Calculated properties

Crystal	System	Functional	Remark	Result
monoclinic P21/c ZrO2 with 6.25% cation-site La doping and 1.56% of O sites vacant for charge compensation	Zr30La2O63 SQS supercell, one configuration, matched to the polar phase's (111) plane at +1% biaxial strain, own lowest-energy orientation	r²SCAN+rVV10	-	CN_eff(La) 6.1; average first-shell bond length of La 2.372 Å; CN_eff(Zr) 6.6; average first-shell bond length of Zr 2.135 Å; CN_eff(O) 3.3; average first-shell bond length of O 2.137 Å
La,Ge-codoped t-Hf0.5Zr0.5O2 (P42/nmc) with 12.5% La and 6.25% Ge on the cation sublattice and 3.12% of O sites vacant for charge compensation	no applied stress, one SQS realization with cell contents Hf13Zr13La4Ge2O62	r²SCAN+rVV10	the tetragonal cell is distorted, and is tetragonal only on average; the atoms moved further after the cell was relaxed, which leaves some stress	CN_eff(La) 7.6; average first-shell bond length of La 2.444 Å; CN_eff(Hf) 6.5; average first-shell bond length of Hf 2.128 Å; CN_eff(Zr) 6.4; average first-shell bond length of Zr 2.138 Å
tetragonal (P42/nmc) Hf0.5Zr0.5O2 with La on 12.5% of the cation sites and Nb on 12.5% of the cation sites	stress-free, one quasi-random Hf12Zr12La4Nb4O64 cell	r²SCAN+rVV10	-	CN_eff(La) 7.9; average first-shell bond length of La 2.426 Å; CN_eff(Hf) 6.7; average first-shell bond length of Hf 2.148 Å; CN_eff(Zr) 6.5; average first-shell bond length of Zr 2.150 Å
La/F co-substituted polar orthorhombic ZrO2, La at 12.5% of the cation sublattice and F at 6.25% of the anion sublattice	no applied stress, one SQS realization with cell contents Zr28La4O60F4	r²SCAN+rVV10	-	CN_eff(La) 7.1; average first-shell bond length of La 2.410 Å; CN_eff(Zr) 6.6; average first-shell bond length of Zr 2.146 Å; CN_eff(O) 3.2; average first-shell bond length of O 2.155 Å
monoclinic P21/c HfO2 with 6.25% cation-site La doping and 1.56% of O sites vacant for charge compensation	Hf30La2O63 SQS supercell, one configuration, matched to the polar phase's (001) plane at -3% biaxial strain, own lowest-energy orientation	r²SCAN+rVV10	-	CN_eff(La) 5.8; average first-shell bond length of La 2.333 Å; CN_eff(Hf) 6.5; average first-shell bond length of Hf 2.101 Å; CN_eff(O) 3.3; average first-shell bond length of O 2.105 Å
t-ZrO2:La (P42/nmc) with 12.5% La on the cation sublattice and 3.12% charge-compensating V_O on the O sublattice	Zr28La4O62 SQS supercell, one configuration, matched to the polar phase's (111) plane at +2% biaxial strain, own lowest-energy orientation	r²SCAN+rVV10	the tetragonal cell is distorted, and is tetragonal only on average	CN_eff(La) 7.6; average first-shell bond length of La 2.454 Å; CN_eff(Zr) 6.5; average first-shell bond length of Zr 2.154 Å; CN_eff(O) 3.3; average first-shell bond length of O 2.172 Å
polar orthorhombic (Pca21) ZrO2 with La on 3.12% of the cation sites and Cl on 1.56% of the anion sites	stress-free, one quasi-random Zr31LaO63Cl cell	r²SCAN+rVV10	-	CN_eff(La) 6.9; average first-shell bond length of La 2.398 Å; CN_eff(Zr) 6.7; average first-shell bond length of Zr 2.150 Å; CN_eff(O) 3.4; average first-shell bond length of O 2.151 Å
monoclinic P21/c ZrO2 with 18.8% cation-site La doping and 4.69% of O sites vacant for charge compensation	no applied stress, one SQS realization with cell contents Zr26La6O61	r²SCAN+rVV10	-	CN_eff(La) 6.6; average first-shell bond length of La 2.404 Å; CN_eff(Zr) 6.3; average first-shell bond length of Zr 2.135 Å; CN_eff(O) 3.2; average first-shell bond length of O 2.158 Å
Hf0.5Zr0.5O2 + 6.25 at.% La (cation basis), orthorhombic Pbca, antipolar, with 1.56% of O sites empty to balance the dopant charge	Hf15Zr15La2O63 SQS supercell, one configuration, matched to the polar phase's (001) plane at 0% biaxial strain, own lowest-energy orientation	r²SCAN+rVV10	-	CN_eff(La) 6.6; average first-shell bond length of La 2.393 Å; CN_eff(Hf) 6.8; average first-shell bond length of Hf 2.137 Å; CN_eff(Zr) 6.6; average first-shell bond length of Zr 2.149 Å
perovskite CaTiO3 with 1 La for Ca and 1 Ga for Ti in 8 formula units	one quasi-random cell, stress-free, space group P1	r²SCAN+rVV10	not checked against measurements	CN_eff(La) 8.4; maximum displacement d_max of La from its ideal site 0.15 Å; average bond length dav of Ti 1.951 Å; shortest Ti–ligand distance 1.896 Å; CN_eff(Ti) 5.9; maximum displacement d_max of Ti from its ideal site 0.07 Å
polar orthorhombic (Pca21) ZrO2 with La on 3.12% of the cation sites, Gd on 3.12% of the cation sites and compensating vacancies on 1.56% of the O sites	stress-free, one quasi-random Zr30LaGdO63 cell	r²SCAN+rVV10	-	CN_eff(La) 6.4; average first-shell bond length of La 2.402 Å; CN_eff(Zr) 6.6; average first-shell bond length of Zr 2.144 Å; CN_eff(Gd) 6.8; average first-shell bond length of Gd 2.299 Å